Simulation summary

Calculations on the (110) surface of Ru2Si3 (Pbcn) (ending in Si over Si and Si and, on the other side, ending in Si over Si and 2 Ru) with DFT-r2SCAN yield an averaged surface energy E_surf of 1.93 J m⁻² and a mean surface stress (fxx + fyy)/2 (tension positive) of 0.0 N/m.
With DFT-HSE06, we obtain for a Li-on-Al substitution in sapphire (aluminum oxide) a charge-state transition level (0/-) referenced to the VBM of 1.19 eV, a charge-state transition level (0/-) under the CBM of 6.91 eV, a charge-state transition level (-/2-) referenced to the VBM of 1.46 eV and a charge-state transition level (-/2-) under the CBM of 6.64 eV.
Calculations on a Eu-on-Hg substitution in BeHgSe2 (I-42d) with r²SCAN with HSE06 band edges yield a zero-phonon energy for electron capture at a centre of charge +1 of 1.32 eV, a reorganization energy for electron capture by the q = +1 defect of 0.25 eV, an average phonon energy ⟨ħω⟩ for electron trapping at a defect of charge +1 of 21 meV, a configuration-coordinate crossing-point barrier for electron capture by the +1 charge state of 1.17 eV, a luminescence band maximum for radiative capture of an electron by the defect with charge +1 of 1.08 eV and a full width at half maximum of the emission band at 300 K for electron capture at charge +1 of 0.27 eV.
Calculations on the (0001) surface of MoF3 (R-3c) (ending in half a plane of F over Mo, from the bulk band edges) with DFT-HSE06 yield an ionization energy of 7.6 eV.
With r²SCAN with HSE06 band edges, we obtain for a N-on-O substitution in Sc6TeO12 (R-3) (Wyck. 18f, x/a = 0.03, y/b = 0.19, z/c = 0.88) (remark: further charges may be stable) a number of unpaired electrons (q = +2) of 1, a number of unpaired electrons (q = 0) of 1 and a number of unpaired electrons (q = -1) of 0.00.
With DFT-r2SCAN, we obtain for the (001) surface of CaLa2Ag3 (P4/mmm) (ending in Ca over Ag) a workfunction of 3.1 eV.
With r²SCAN with HSE06 band edges, we obtain for a Ba monovacancy in barium digermanate (Cmce) a charge-state transition level (-/2-) referenced to the VBM of 1.47 eV and a charge-state transition level (-/2-) under the CBM of 2.44 eV.
Calculations on Ge vacancy in AgGeSbO5 (C2/c) with r²SCAN with HSE06 band edges yield a number of unpaired electrons (q = -1) of 3 and a number of unpaired electrons (q = -2) of 2.
Calculations on the (100) surface of Ca2In9Ga (P4/mmm) (ending in half a plane of In over Ca2In3Ga) with DFT-r2SCAN yield an averaged surface energy E_surf of 0.52 J m⁻² and a mean surface stress (fxx + fyy)/2 (tension positive) of 0.5 N/m.
With DFT-r2SCAN, we obtain for the CoFe3 (101) surface (I4/mmm) (Fe-terminated, with Fe, Fe, Fe and Co beneath) a workfunction of 4.0 eV.
Calculations on a Sn monovacancy in olivine-type SnMg2S4 with r²SCAN with HSE06 band edges (remark: further charges may be stable) yield a charge-state transition level (2+/0) referenced to the VBM of 1.65 eV, a charge-state transition level (2+/0) under the CBM of 1.59 eV, a charge-state transition level (0/2-) referenced to the VBM of 2.27 eV, a charge-state transition level (0/2-) under the CBM of 0.97 eV, a charge-state transition level (3-/4-) referenced to the VBM of 2.83 eV and a charge-state transition level (3-/4-) under the CBM of 0.41 eV.
Calculations on Be at a substitutional site paired with Be at a substitutional site in diamond (carbon) with DFT-HSE06 (remark: shallow levels aren't counted) yield a maximum stable charge of 1 e and a lowest stable q of -2 e.
Calculations on the Ir5NiMg2B2 (110) surface (P4/mbm) (MgIr2-terminated, with B beneath) with DFT-r2SCAN yield a workfunction of 4.8 eV.
Calculations on Se vacancy in KLi2AsSe4 (I-42m) with r²SCAN+rVV10 with HSE06 band edges (remark: further charges may be stable) yield a full width at half maximum of the emission band at 300 K for electron capture at charge +1 of 0.44 eV.
Calculations on N on P's site in MgP2 (P43212) (site 8b at 0.02 0.02 0.63, in the growth that favours it most) with r²SCAN with HSE06 band edges yield an E_f(q = 0, EF = E_VBM) of 1.66 eV and an E_f(q = -2, EF = E_VBM) of 6.31 eV.
With r²SCAN+rVV10 on a learned potential's paths, we obtain for migration of the Sr vacancy in Al2Sr3As4 (C2/c) (ion charge: 2, path: the easiest) a migration energy ΔEm of 0.95 eV.
With DFT-r2SCAN, we obtain for the β-calcium pentafluoroaluminate (011) surface (terminated by a half-occupied layer of F, with F beneath, from the bulk band edges) an ionization energy of 9.8 eV.
With DFT-HSE06, we obtain for a F-on-S substitution in Tl2SiS3 (P-1) (lattice site 2i, frac. coords [0.3, 0.75, 0.6]) a charge-state transition level (+/-) referenced to the VBM of 2.28 eV and a charge-state transition level (+/-) under the CBM of 0.36 eV.
With DFT-r2SCAN, we obtain for the InScY14 (100) surface (P4/mmm) (Y3In-terminated, with 4 Y beneath) a workfunction of 3.0 eV.
With DFT-r2SCAN, we obtain for the Ni4LaB (10-10) surface (P6/mmm) (NiB-terminated, with 4 Ni beneath) a workfunction of 5.2 eV.
With DFT-r2SCAN, we obtain for the Ti3Ba2O8 (110) surface (C2/m) (O-terminated, with O and BaTi beneath, from the bulk band edges) an electron affinity χ of 2.0 eV.
With r²SCAN+rVV10, we obtain for the NdTlP2S7 (110) surface (P2_1/c) (S-terminated, with TlS beneath) (remark: 4f levels left out) an isotropic surface stress f (tensile positive) of 0.2 N/m.
With DFT-r2SCAN, we obtain for the Sr4GaCN5 (100) surface (P2_1/c) (N-terminated, with C beneath, from the bulk band edges) an ionization energy of 5.1 eV.
Calculations on interstitial Pb in PbIBr (Pnma) with r²SCAN+rVV10 with HSE06 band edges (remark: further charges may be stable) yield a charge-state transition level (4+/3+) referenced to the VBM of 0.10 eV, a charge-state transition level (4+/3+) under the CBM of 3.16 eV, a charge-state transition level (3+/2+) referenced to the VBM of 0.15 eV, a charge-state transition level (3+/2+) under the CBM of 3.11 eV, a charge-state transition level (2+/0) referenced to the VBM of 2.20 eV and a charge-state transition level (2+/0) under the CBM of 1.06 eV.
Calculations on a Si interstitial in barium tetragermanate-type BaSi4O9 (P321) with DFT-HSE06 (remark: further charges may be stable) yield a charge-state transition level (4+/2+) referenced to the VBM of 3.90 eV, a charge-state transition level (4+/2+) under the CBM of 2.55 eV, a charge-state transition level (2+/0) referenced to the VBM of 4.30 eV, a charge-state transition level (2+/0) under the CBM of 2.16 eV, a charge-state transition level (0/-) referenced to the VBM of 4.98 eV and a charge-state transition level (0/-) under the CBM of 1.48 eV.
With DFT-HSE06, we obtain for Li on Al's site next to Si on Al's site in wurtzite AlN (P63mc) (remark: shallow levels aren't counted) a maximum stable charge of 1 e and a lowest stable q of -1 e.
With DFT-r2SCAN, we obtain for the (110) surface of Ni2CuSn (Fm-3m) (ending in Ni2CuSn over Ni2CuSn) a shift of the outer Ni atoms toward the vacuum, relative to the slab midplane of -0.17 Å, a shift of the outer Cu atoms toward the vacuum, relative to the slab midplane of -0.07 Å and a shift of the outer Sn atoms toward the vacuum, relative to the slab midplane of 0.28 Å.
With DFT-r2SCAN, we obtain for a neutral Nd vacancy in NdOs4Sb12 (Im-3) (Nd-rich) a formation energy E_f of 3.7 eV.
Calculations on the CdI2-type vanadium diiodide (0001) surface (P-3m1) (I-terminated, with V beneath, from the bulk band edges) with DFT-HSE06 yield an electron affinity χ of 2.5 eV.
With DFT-HSE06, we obtain for a Ti-on-Nb substitution in ferroelectric strontium bismuth niobate a charge-state transition level (+/-) referenced to the VBM of 1.04 eV and a charge-state transition level (+/-) under the CBM of 2.60 eV.
Calculations on the Sn3Ca (111) surface (Pm-3m) (Sn3Ca-terminated, with Sn3Ca beneath) with DFT-r2SCAN yield an isotropic surface stress f (tensile positive) of 0.6 N/m.
With DFT-r2SCAN, we obtain for the FeSr2O4 (101) surface (I4/mmm) (terminated by a half-occupied layer of FeO, with O beneath) an isotropic surface stress f (tensile positive) of 0.1 N/m.